DFT results

compound; case; theory; remark; stable charge with the Fermi level at the VBM of amorphous InGa3Zn2O8 [e]; stable charge with the Fermi level at the CBM of amorphous InGa3Zn2O8 [e]
Zn substituting for Hf near the a-HfO₂/a-InGa₃Zn₂O₈ interface; 7-coordinated site (all O) in amorphous HfO₂, 5.6 Å away from interface 2; HISS; "one site in one model; shallow levels aren't counted; includes a wider rearrangement of the stack"; 2; -2
N substituting for O near the a-Al₂O₃/a-InGa₃Zn₂O₈ interface; a-InGa₃Zn₂O₈ side, 1.1 Å from interface 1, local coordination 2 Ga + 1 In; HISS; "one site in one model; shallow levels aren't counted; includes a wider rearrangement of the stack; a more oxidized form may be more stable; its depth differs with its charge"; 5; -1